compound	case	theory	remark	result
O incorporated at one Si lattice site in the surface plane of CoSi(100) with mixed Co–Si termination	oxygen relaxes away from the ideal site	rev-vdW-DF2	this method missed its lab check on pure metals; the clean slab may be magnetic	energy to replace one silicon atom with oxygen, using gaseous H2O minus H2 as the source and solid silicon as the sink 2.10 eV
regular Hf-O bond near the interface of HfO2 on Si(001)	1.7 Å into the amorphous HfO2 from interface 1, the upper (001) face of Si against HfO2, total charge 0, reaction: among the atoms of Hf-O + H2, a step that breaks Si-O and H-H and forms Si-H, O-Hf and O-H	HISS + transition-state theory with a kT/h prefactor	one path at one site in one model; a more direct path may be much lower; an end point may not be fully relaxed; more than one step, with one saddle converged; not checked against measurements	log10 kr (s⁻¹, ZPE-corrected, T = 125 °C) -1.3; log10 kr (s⁻¹, ZPE-corrected, T = 400 °C) 4.7
hydrolysis of Si(OH)3–NHCH3 (a cluster mimicking SiCN) at the Si–N bond promoted by H3PO4(aq)	explicit solvation by 3 further H2O, 1 mol dm⁻³ etchant, by an associative mechanism	PBE0-D3(BJ)/SMD//B3LYP-D4	this method missed its lab check; the change with temperature is unreliable; ωB97M-V's Si-N barriers are far below those from measured etch rates	log10(k_Eyring/s⁻¹) per bond at 80 °C with 1 mol/L etchant 7.2; log10(k_Eyring/s⁻¹) per bond at 160 °C with 1 mol/L etchant 8.3
gaseous Mg(OH)(OEt)	name: ethoxo(hydroxo)magnesium	ωB97M-V//ωB97X-D3(BJ)	-	ΔE_relax (cation, neutral geometry → cation geometry) -0.40 eV